r2SCAN meta-GGA gives ThPt2Si2 (P4/nmm, no. 129) a lowest energy change on exchanging the positions of two dissimilar atoms of 1.67 eV. r2SCAN meta-GGA gives Os2Si (Pnma, no. 62) a lowest energy change on exchanging the positions of two dissimilar atoms of 1.23 eV. r2SCAN meta-GGA gives Heusler ScCu2Al a lowest energy change on exchanging the positions of two dissimilar atoms of 1.25 eV. r2SCAN meta-GGA gives OsGa3 (P4_2/mnm, no. 136) a lowest energy change on exchanging the positions of two dissimilar atoms of 4.39 eV.